{"formula": "pristine W(110)", "case": "(dimethylamino)dimethyl(3,3,3-trifluoropropyl)silane adsorbed, 1.13 nm² supercell", "xc": "r²SCAN+rVV10", "shortest distance from the molecule's N to the surface's W [Å]": 2.43, "elongation of the molecule's most stretched Si-N bond on adsorption [%]": 6, "net Bader charge of the adsorbed molecule [e]": -0.14}
{"formula": "a-WO₃ surface (4.1 OH nm⁻²) representing the native oxide of tungsten", "case": "tetrakis(dimethylamido)hafnium adsorbed on a full inhibitor layer of acetic acid (bound by AcOH + OH* → C2H3O2* + H2O; 3.4 per nm²), less one molecule per cell,, 1.46 nm² supercell", "xc": "r²SCAN+rVV10", "remark": "one patch of a glass that a learned potential made", "shortest distance from the molecule's N to the surface's W [Å]": 2.20, "shortest distance from the molecule's Hf to the surface's O [Å]": 2.22, "height of the precursor's Hf above the undisturbed layer's top heavy atom [Å]": 0.6, "net Bader charge of the adsorbed molecule [e]": 0.30}